Computed values

[r2SCAN+rVV10] P21/c monoclinic Hf0.5Zr0.5O2 with 12.5% Gd and 6.25% Ti cation-site substitution and 3.12% compensating O-site vacancies, relaxed lattice parameters and positions (zero stress), one Hf13Zr13Gd4Ti2O62 SQS, no configurational averaging (remark: not checked against measurements): orientationally averaged ε_∞ = 4.71
[HSE06 on r2SCAN+rVV10 geometries] wurtzite GaN with B on 20.8% of the cation sites, stress-free, one quasi-random Ga38B10N48 cell, lowest unconstrained path found for polarization reversal in 48 formula units (remark: not checked against measurements): energy barrier to polarisation reversal, ΔE_b = 108.4 meV per formula unit
[r2SCAN] diamond cubic silicon, Al(Si)-Al(Si) associate, global-minimum configuration found for each charge state: P_min (q = -1, E_F at VBM), lowest principal value of the elastic dipole tensor P_ij (P > 0 for expansion) = 1.9 eV, median eigenvalue of P_ij for q = -1 and E_F = E_v (positive = lattice expansion) = 9.1 eV, elastic dipole tensor, max. principal value (q = -1, E_F at VBM, > 0 for expansion) = 9.1 eV
[r2SCAN+rVV10] MeSH adsorbed on TiN(111), with a full layer of O in the places of the next N, undissociated, 1.08 molecules/nm² (remark: not checked against measurements; an idealized termination): binding energy to the surface (negative if bound) = -0.41 eV
[rev-vdW-DF2] I in place of one Co atom in the top plane of the ferromagnetic Co(0001) surface, I relaxes off the site: z(I) − z(top atoms of clean surface) = 1.44 angstrom, distance of I from the ideal lattice position = 1.44 angstrom, shortest I–Co distance = 2.86 angstrom, net Bader charge of I = -0.26 e, change in the slab's magnetic moment = -1.2 μB, maximum host-atom displacement Δr_max = 0.03 angstrom
[LDA] an antiparallel bilayer of PtS2 in AbC AcB stacking, sites lettered from the bottom, anions in capitals, doped by two symmetric gates, carriers at 300 K, atoms held fixed, steps are vacuum above minus below, each extrapolated to the plane midway between the outermost atoms (remark: the same calculation in r2SCAN+rVV10 missed its lab check): electrostatic potential jump at a sheet hole density of 3×10¹³ cm⁻² = 130.7 mV, electrostatic potential jump at a sheet hole density of 1×10¹³ cm⁻² = 136.7 mV, electrostatic potential jump at a sheet hole density of 0.3×10¹³ cm⁻² = 138.7 mV, ΔV (undoped) = 139.9 mV, potential jump when doped with 0.3×10¹³ e⁻/cm² = 136.7 mV, potential jump when doped with 1×10¹³ e⁻/cm² = 129.6 mV
[scalar-relativistic r2SCAN] Ti + Mo system (two neutral atoms in free space), lowest electronic state found, positive when Mo carries the partial positive charge: dipole at 0.25 Å internuclear separation = 2.63 D, dipole at 0.3 Å internuclear separation = 2.24 D, dipole at 0.35 Å internuclear separation = 0.38 D, dipole at 0.4 Å internuclear separation = -0.82 D, dipole at 0.45 Å internuclear separation = -1.95 D, dipole at 0.5 Å internuclear separation = -4.54 D
[transition-state theory on rev-vdW-DF2//r2SCAN+rVV10] a-Si3N4 with 4.3 NH2/nm² and 4.3 NH/nm², reaction RuO4 → RuO4* (in which the surface's Si-N bond parts) at a full inhibitor layer of CF3COOH (bound by CF3COOH + NH2* → C2O2F3* + NH3; 3.4 per nm²), 1.16 nm² supercell, gas pressure 10 Pa (remark: not checked against measurements; from a constrained structure, not a true saddle; its edge-sharing tetrahedra may be unusually reactive; one patch of a glass that a learned potential made; the slab has a lower form; with estimated vibrations): Arrhenius activation energy of the reaction from the adsorbed state at 250 °C = 3.63 eV, lg(k/s⁻¹) for the reaction starting from the adsorbed state, 250 °C = -22.7, log10 of the reactive sticking coefficient at 250 °C = -35.4
[a mean-field microkinetic model on r2SCAN+rVV10//rev-vdW-DF2 (worse than guessing on published processes)] thermal Ir ALD on Ir(211) using (MeCp)Ir(COD) followed by O3, doses: 10 Pa for 2 s then 100 Pa for 10 s, with 5 s purges, cod: 1,5-cyclooctadiene (remark: this model missed its lab check; every site acts as a step edge in the model; the precursor already loosens a ligand as it lands; the model has no sink for the precursor's carbon, so any that stays limits growth; saturation is unsure, as dense layers rebuild the surface; no growth of Ir, with solid IrO2 favoured; that may be false, as this functional puts deposition too far uphill): net areal density of Ir atoms added per cycle at 100 °C = 0.00 atoms/nm²
[rev-vdW-DF2//r2SCAN+rVV10] S-covered Mo(100) at a coverage of 10.1 S atoms/nm², starting from the clean surface, cell area 0.79 nm² (remark: r2SCAN+rVV10 missed its lab check on level shifts; r2SCAN+rVV10's magnetism here may be an artefact): work function (WF) = 4.83 eV, work-function difference, modified minus unmodified surface = 0.47 eV
[r2SCAN] bixbyite indium(III) oxide (space group Ia-3), C(In), In position with site symmetry C2, charge state q = +1, C off-centre in the optimised geometry, similar to an interstitial with a neighbouring vacancy (remark: rough, as an atom is too loosely held to be harmonic): stretching constant k(C–O) for the nearest O among atoms neighboring C or its starting site = 38.1 eV/Å², C–O stretching force constant for the 2nd nearest O atom among the neighbors of C and of its initial site = 26.5 eV/Å², k_stretch(C–O) for the 3rd closest O to C among those adjacent to it or to its initial site = 25.1 eV/Å², longitudinal spring constant between carbon and its 4th through 5th nearest oxygen atoms among the neighbors of its relaxed and initial positions = -0.7 eV/Å², C–O stretching force constant for the 6th nearest O among the neighbors of C and of its initial site = -0.5 eV/Å²
[ωB97M-V/C-PCM//B3LYP-D4 with no outer waters and a literature proton hydration energy] acid dissociation equilibrium [Fe(C3H4N2)(H2O)5]³⁺ ⇌ [Fe(C3H4N2)(OH)(H2O)4]²⁺ + H⁺ in water, ligand, in any protonation state: pyrazole (remark: the same calculation in ωB97M-V/SMD missed its lab check): acidity constant pK_a at 25 °C = -13.7
[CCSD(T)//PBE0-D3(BJ)] gas-phase reaction Al(CH3CH2CH2CH2)(CH3)2 → Al(CH3CH2CH2CH2)(CH3) + CH3 (remark: not checked against measurements): enthalpy of reaction at 298 K = 345.8 kJ mol⁻¹
[PBE0-D3(BJ)//ωB97X-D3(BJ)] dissociative ionization of gaseous RuO2 into RuO + O⁺ + 2 e⁻ by electron impact (remark: not checked against measurements): thermochemical threshold E_th(0 K) = 18.79 eV
[HSE06 ΔSCF on r2SCAN+rVV10 geometries] α-cristobalite SiO2(101) with 4.9 Si-CH3 per nm², O atom (in O3; bonded to O, and to C of the surface) of reacted O3 (turned into CH3O3 (with CH3 from the slab, on Si)), coverage 0.61 per nm² (remark: not checked against measurements; other products may be lower; less sure, as electrons probably drifted into a level that the hole pulls down): O 1s binding energy minus that of O bonded to O in gaseous O3 = -2.65 eV
[HSE06 on r2SCAN geometries] InP (F-43m) with S on 6.25% of the P sites (1.2×10²¹ cm⁻³), periodic array of neutral dopants, at the undoped r2SCAN+rVV10 lattice, no spin-orbit coupling (remark: not checked against measurements; the sampled k-points may miss some valleys): Fermi energy E_F above the conduction-band minimum (CBM) = 1.098 eV